Calculated properties

At the DFT-PBEsol level, the (110) surface of TaMnCo2 (Fm-3m) (4.2 Å film) shows a surface energy of 2.53 J m-2.
According to hybrid DFT (HSE06), Co₆ScGe₆ (P6/mmm) has a near-Fermi-level density of states (DOS, window half-width ≈ 0.4 eV) of 0.282 states/eV per atom.
At the DFT (r2SCAN) level, lithium aluminum diselenide (110) (I4̄2d) (d_slab = 8.3 Å) shows an electron affinity χ of 3.01 eV.
According to DFT-PBEsol, Ba2BiSb3 (C2/m) has a near-Fermi-level density of states (DOS, window half-width ≈ 0.4 eV) of 0.463 states/eV per atom, an arithmetic mean of the Voigt and Reuss shear moduli of 8.56 GPa, an aggregate Young's modulus Y (VRH) of 24.09 GPa, a Poisson's ratio (Voigt–Reuss–Hill average) of 0.406, a longitudinal acoustic velocity (polycrystalline average) of 2.745 km s⁻¹ and a S-wave velocity of the polycrystalline material of 1.090 km s⁻¹.
At the hybrid DFT (HSE06) level, the (010) surface of Rb2HOBr (P21/m) (8.8 Å film) shows an IP of 5.80 eV.
At the DFT (r2SCAN) level, a neutral In vacancy (site 1 of 3) in YSc3In3N7 (Cm) (42-atom cell) shows an average outward displacement of the defect's nearest neighbors of 0.118 angstrom and a largest displacement of a host atom of 0.136 angstrom.
According to LDA+U, half-Heusler PbAuHo has a near-Fermi-level density of states (DOS, window half-width ≈ 0.2 eV) of 1.113 states/eV per atom, a mean Fermi velocity ⟨v_F⟩ of 1.305 10⁵ m/s, a spin polarization ratio near the Fermi energy of -81.40 % and a maximum spin magnetic moment on a single atom of 3.758 μB.
According to MACE-MPA-0 (machine-learned potential), the point defect Hg_I[0] in copper tetraiodomercurate (P4̄2m) (28-atom host supercell, chemical potentials taken from the elemental phases) has a formation enthalpy of 1.08 eV.
According to HISS+SOC, the (11-20) surface of RbScTe2 (P63/mmc) (6.4 Å film) has an IP of 4.57 eV.
According to DFT (r2SCAN), Zr₂HfSiC₄ (P3m1) has a calculated direct band gap of 1.185 eV.
According to hybrid DFT (HSE06), Tl₂PdBr₂Cl₄ (100) (I4/mmm) (d_slab = 10.4 Å) has a calculated band gap of 1.72 eV.
According to hybrid DFT (HSE06), TaTi₈ (110) (I4/mmm) (d_slab = 6.1 Å) (remark: doubtful: it includes the strain energy of another functional's geometry) has a surface energy of 1.74 J m-2.